{"compound": "a shorted capacitor of tetragonal (P4mm) PbZr0.5Ti0.5O3 (001) between V(001) electrodes", "system": "16 cation planes thick, ending in (Zr,Ti)O2 below and PbO above, ordered alloy, bcc V strained to fit the film, single domain, at the top electrode", "method": "PBEsol with a finer k-mesh on r2SCAN+rVV10 geometries", "remark": "the same calculation in r2SCAN+rVV10 missed its lab check; the electrode is strained by up to 5.3%; a band edge is near the Fermi level in r2SCAN+rVV10, so carriers may spill into the film; an interface reacted; carriers spilled into the film in r2SCAN+rVV10, so barriers and fields reflect a pinned band edge, not the interface; includes any change in the interface's bonding", "n-type SBH difference between polarization states (away from minus toward the electrode) [eV]": 0.54}
{"compound": "slab of Pca2_1 Hf₀.₅Zr₀.₅O₂(111) in contact on both sides with the (111) surface of short-circuited platinum electrodes", "system": "6 cation planes thick, ordered alloy, fcc Pt strained to fit the film, abrupt single-domain model, polarization counted from cubic fluorite, with Ta in place of all the outermost cations and 1/2 O added for each outermost cation at its top interface, at the top electrode", "method": "LDA on r2SCAN+rVV10 geometries", "remark": "the same calculation in r2SCAN+rVV10 missed its lab check; an electrode reconstructed; includes any change in the interface's bonding", "n-type SBH difference between polarization states (away from minus toward the electrode) [eV]": -0.18}
{"compound": "wurtzite-phase Al₀.₆₇Sc₀.₃₃N(0001) layer between two gold (001) contacts held at the same potential", "system": "single-domain ordered-alloy slab with 8 cation planes, minority cations forming zigzag chains, fcc gold strained to fit the slab, atomically abrupt interfaces", "method": "r2SCAN+rVV10", "remark": "this method missed its lab check; includes any change in the interface's bonding", "n-type SBH difference between polarization states (away from minus toward the electrode) [eV]": 0.61, "screening length λ_eff [angstrom]": 0.027}
{"compound": "shorted PbZr₀.₅Ti₀.₅O₃-based FeCAP (P4mm phase, (001) orientation) with Cu(001) electrodes", "system": "16 cation planes thick, ending in (Zr,Ti)O2 below and PbO above, ordered alloy, fcc Cu strained to fit the film, single domain, at the top electrode", "method": "RPBE on r2SCAN+rVV10 geometries", "remark": "the same calculation in r2SCAN+rVV10 missed its lab check; an interface reacted; a band edge may be pinned at the Fermi level; includes any change in the interface's bonding", "n-type SBH difference between polarization states (away from minus toward the electrode) [eV]": 0.08}
{"compound": "a shorted capacitor of polar (Pca21) Hf0.5Zr0.5O2 (001) between N-ended TiN(111) electrodes", "system": "8 cation planes thick, ordered alloy, rock-salt TiN strained to fit the film, abrupt single-domain model, polarization counted from cubic fluorite, with 1/2 O removed for each outermost cation at its top interface, at the top electrode", "method": "LDA on r2SCAN+rVV10 geometries", "remark": "the same calculation in r2SCAN+rVV10 missed its lab check; an electrode reconstructed; includes any change in the interface's bonding", "n-type SBH difference between polarization states (away from minus toward the electrode) [eV]": -0.24}
{"compound": "a shorted capacitor of polar (Pca21) Hf0.5Zr0.5O2 (111) between Ru(0001) electrodes", "system": "6 cation planes thick, ordered alloy, hcp Ru strained to fit the film, abrupt single-domain model, polarization counted from cubic fluorite, with W in place of the metal of the electrode's first plane at its top interface, at the bottom electrode", "method": "r2SCAN+rVV10", "remark": "this method missed its lab check; includes any change in the interface's bonding", "n-type SBH difference between polarization states (away from minus toward the electrode) [eV]": -0.30, "screening length λ_eff [angstrom]": -0.042}
{"compound": "capacitor stack at 0 V (film: wurtzite Al₀.₈₆B₀.₁₄N (0001), both electrodes: N-terminated WN (0001))", "system": "8 cation layers thick, ordered alloy with zigzag minority-cation chains, NiAs-type WN strained to match the film, abrupt interfaces, single domain", "method": "TASK on r2SCAN+rVV10 geometries", "remark": "the same calculation in r2SCAN+rVV10 missed its lab check; the electrode is strained by up to 5.5%; an electrode reconstructed; includes any change in the interface's bonding", "n-type SBH difference between polarization states (away from minus toward the electrode) [eV]": -0.61}
{"compound": "(001)-oriented polar orthorhombic Hf₀.₅Zr₀.₅O₂ (space group Pca2_1) between short-circuited tantalum-terminated TaN(111) electrodes", "system": "8 cation planes thick, ordered alloy, rock-salt TaN strained to fit the film, abrupt single-domain model, polarization counted from cubic fluorite, with 1/2 O removed and 1/2 F added for each outermost cation at its top interface, at the bottom electrode", "method": "PBEsol on r2SCAN+rVV10 geometries", "remark": "the same calculation in r2SCAN+rVV10 missed its lab check; an electrode reconstructed; includes any change in the interface's bonding", "n-type SBH difference between polarization states (away from minus toward the electrode) [eV]": -0.81}
{"compound": "shorted capacitor of wurtzite Al0.67Sc0.33N (0001) on Pt(111) and under W-ended WN(0001)", "system": "8 cation planes thick, ordered alloy with zigzag chains of the rarer cation, fcc Pt and NiAs-type WN strained to fit the film, abrupt single-domain model, at the bottom electrode", "method": "LDA on r2SCAN+rVV10 geometries", "remark": "the same calculation in r2SCAN+rVV10 missed its lab check; includes any change in the interface's bonding", "n-type SBH difference between polarization states (away from minus toward the electrode) [eV]": -0.39}
{"compound": "wurtzite-phase Al₀.₆₇Sc₀.₃₃N(0001) layer between two molybdenum (110) contacts held at the same potential", "system": "8 cation planes thick, ordered alloy with zigzag chains of the rarer cation, bcc Mo strained to fit the film, single domain, with In in place of all the outermost cations at its top interface, at the top electrode", "method": "LDA on r2SCAN+rVV10 geometries", "remark": "the same calculation in r2SCAN+rVV10 missed its lab check; an interface reacted; includes any change in the interface's bonding", "n-type SBH difference between polarization states (away from minus toward the electrode) [eV]": 0.34}
{"compound": "shorted BaTiO₃-based FeCAP (P4mm phase, (001) orientation) with Fe(001) electrodes", "system": "single-domain TiO₂-terminated slab, 17 cation layers thick, bcc Fe constrained to the slab's in-plane lattice, abrupt contacts", "method": "r2SCAN+rVV10", "remark": "this method missed its lab check; carriers spilled into the film in r2SCAN+rVV10, so barriers and fields reflect a pinned band edge, not the interface; electrons in the film probably pin an interface's barrier; includes any change in the interface's bonding", "n-type SBH difference between polarization states (away from minus toward the electrode) [eV]": 0.25}
{"compound": "a shorted capacitor of wurtzite Zn0.67Mg0.33O (0001) between B-ended TiB2(0001) electrodes", "system": "8 cation planes thick, ordered alloy with zigzag chains of the rarer cation, AlB2-type TiB2 strained to fit the film, abrupt single-domain model", "method": "LDA on r2SCAN+rVV10 geometries", "remark": "the same calculation in r2SCAN+rVV10 missed its lab check; the electrode is strained by up to 7.3%; an electrode reconstructed; carriers spilled into the film in r2SCAN+rVV10, so barriers and fields reflect a pinned band edge, not the interface; includes any change in the interface's bonding", "n-type SBH difference between polarization states (away from minus toward the electrode) [eV]": -2.07}
{"compound": "wurtzite-type Al₀.₆₇Sc₀.₃₃N(0001) capacitor with Ti-terminated TiN(111) electrodes at zero bias", "system": "8 cation planes thick, ordered alloy with zigzag chains of the rarer cation, rock-salt TiN strained to fit the film, abrupt single-domain model, with Ta in place of the metal of the electrode's first plane at its top interface, at the bottom electrode", "method": "PBEsol on r2SCAN+rVV10 geometries", "remark": "the same calculation in r2SCAN+rVV10 missed its lab check; the electrode is strained by up to 5.6%; an electrode reconstructed; includes any change in the interface's bonding", "n-type SBH difference between polarization states (away from minus toward the electrode) [eV]": -0.94}
{"compound": "shorted FeCAP made of (001)-oriented Pca21 Hf₀.₅Zr₀.₅O₂ and W(110) electrodes", "system": "8 cation planes thick, ordered alloy, bcc W strained to fit the film, abrupt single-domain model, polarization counted from cubic fluorite, with 1/6 O removed for each outermost cation at its top interface, at the bottom electrode", "method": "LDA on r2SCAN+rVV10 geometries", "remark": "the same calculation in r2SCAN+rVV10 missed its lab check; includes any change in the interface's bonding", "n-type SBH difference between polarization states (away from minus toward the electrode) [eV]": -0.44}
{"compound": "a shorted capacitor of tetragonal (P4mm) PbTiO3 (001) on SrO-ended SrRuO3(001) and under Pd(001)", "system": "17 cation planes thick, ending in TiO2, cubic perovskite SrRuO3 and fcc Pd strained to fit the film, abrupt single-domain model, at the top electrode", "method": "LDA on r2SCAN+rVV10 geometries", "remark": "the same calculation in r2SCAN+rVV10 missed its lab check; sensitive to spin; a band edge is near the Fermi level in r2SCAN+rVV10, so carriers may spill into the film; carriers spilled into the film in r2SCAN+rVV10, so barriers and fields reflect a pinned band edge, not the interface; includes any change in the interface's bonding", "n-type SBH difference between polarization states (away from minus toward the electrode) [eV]": 0.83}
{"compound": "a shorted capacitor of polar (Pca21) Hf0.5Zr0.5O2 (001) between Mo(110) electrodes", "system": "8 cation planes thick, ordered alloy, bcc Mo strained to fit the film, abrupt single-domain model, polarization counted from cubic fluorite, with Ru in place of the metal of the electrode's first plane at its top interface, at the bottom electrode", "method": "TASK on r2SCAN+rVV10 geometries", "remark": "the same calculation in r2SCAN+rVV10 missed its lab check; an electrode reconstructed; includes any change in the interface's bonding", "n-type SBH difference between polarization states (away from minus toward the electrode) [eV]": 0.25}
{"compound": "wurtzite-type ZnO(0001) capacitor with O-terminated IrO₂(101) electrodes at zero bias", "system": "8 cation planes thick, rutile IrO2 strained to fit the film, abrupt single-domain model", "method": "RPBE on r2SCAN+rVV10 geometries", "remark": "the same calculation in r2SCAN+rVV10 missed its lab check; sensitive to spin; a band edge is near the Fermi level in r2SCAN+rVV10, so carriers may spill into the film; includes any change in the interface's bonding", "n-type SBH difference between polarization states (away from minus toward the electrode) [eV]": 0.64}
{"compound": "shorted PbZr₀.₅Ti₀.₅O₃-based FeCAP (P4mm phase, (001) orientation) with Ni(001) electrodes", "system": "17 cation layers, terminated in PbO, ordered (not random) alloy, fcc Ni strained to fit the film, single domain", "method": "r2SCAN+rVV10", "remark": "this method missed its lab check; an interface reacted; includes any change in the interface's bonding", "n-type SBH difference between polarization states (away from minus toward the electrode) [eV]": 0.07, "screening length λ_eff [angstrom]": 0.004}
{"compound": "shorted FeCAP made of (111)-oriented Pca21 ZrO₂ and Ru(0001) electrodes", "system": "6 cation planes thick, hcp Ru strained to fit the film, abrupt single-domain model, polarization counted from cubic fluorite, with 1/2 O removed for each outermost cation at its top interface, at the bottom electrode", "method": "RPBE on r2SCAN+rVV10 geometries", "remark": "the same calculation in r2SCAN+rVV10 missed its lab check; includes any change in the interface's bonding", "n-type SBH difference between polarization states (away from minus toward the electrode) [eV]": -0.24}
{"compound": "(001)-oriented polar orthorhombic HfO₂ (space group Pca2_1) between short-circuited titanium-terminated TiN(111) electrodes", "system": "8 cation planes thick, rock-salt TiN strained to fit the film, abrupt single-domain model, polarization counted from cubic fluorite, with 1/2 O added for each outermost cation at its top interface, at the top electrode", "method": "LDA on r2SCAN+rVV10 geometries", "remark": "the same calculation in r2SCAN+rVV10 missed its lab check; includes any change in the interface's bonding", "n-type SBH difference between polarization states (away from minus toward the electrode) [eV]": 0.05}
{"compound": "a shorted capacitor of tetragonal (P4mm) PbZr0.5Ti0.5O3 (001) between Rh(001) electrodes", "system": "17 cation planes thick, ending in (Zr,Ti)O2, ordered alloy, fcc Rh strained to fit the film, abrupt single-domain model", "method": "PBEsol with a finer k-mesh on r2SCAN+rVV10 geometries", "remark": "the same calculation in r2SCAN+rVV10 missed its lab check; the electrode is strained by up to 6.0%; includes any change in the interface's bonding", "n-type SBH difference between polarization states (away from minus toward the electrode) [eV]": 0.86}
{"compound": "Ti(0001)/w-Al₀.₈₆Sc₀.₁₄N(0001)/Ti(0001) junction in short circuit", "system": "monodomain ordered-alloy slab of 8 cation planes, minority cations forming zigzag chains, hcp Ti strained to be commensurate with the slab", "method": "spin-polarized r2SCAN+rVV10 on geometries relaxed without spin", "remark": "the same calculation in r2SCAN+rVV10 missed its lab check; an interface reacted; includes any change in the interface's bonding", "n-type SBH difference between polarization states (away from minus toward the electrode) [eV]": -1.13}
{"compound": "wurtzite-phase AlN(0001) layer between two platinum (111) contacts held at the same potential", "system": "8 cation planes thick, fcc Pt strained to fit the film, abrupt single-domain model, with 2/3 N added for each outermost cation at its top interface, at the bottom electrode", "method": "PBEsol with a finer k-mesh on r2SCAN+rVV10 geometries", "remark": "the same calculation in r2SCAN+rVV10 missed its lab check; an electrode reconstructed; includes any change in the interface's bonding", "n-type SBH difference between polarization states (away from minus toward the electrode) [eV]": -0.03}
{"compound": "a shorted capacitor of polar (Pca21) ZrO2 (001) between Mo(110) electrodes", "system": "8 cation planes thick, bcc Mo strained to fit the film, abrupt single-domain model, polarization counted from cubic fluorite, with 1 O added for each outermost cation at its top interface, at the bottom electrode", "method": "PBEsol on r2SCAN+rVV10 geometries", "remark": "the same calculation in r2SCAN+rVV10 missed its lab check; includes any change in the interface's bonding", "n-type SBH difference between polarization states (away from minus toward the electrode) [eV]": 0.00}
{"compound": "shorted FeCAP made of (001)-oriented Pca21 ZrO₂ and W(110) electrodes", "system": "8 cation planes thick, bcc W strained to fit the film, abrupt single-domain model, polarization counted from cubic fluorite, with 1/2 N added for each outermost cation at its top interface, at the bottom electrode", "method": "RPBE on r2SCAN+rVV10 geometries", "remark": "the same calculation in r2SCAN+rVV10 missed its lab check; includes any change in the interface's bonding", "n-type SBH difference between polarization states (away from minus toward the electrode) [eV]": -0.34}